Computed values

r2SCAN predicts that the (0001) surface of Fe5Co2 in R-3m has a γ_surf of 2.84 J/m^2.